First-principles data

r2SCAN+U+rVV10 predicts that Li5Cu2Fe5O12 [C2] has a formation energy of -1.73 eV/atom.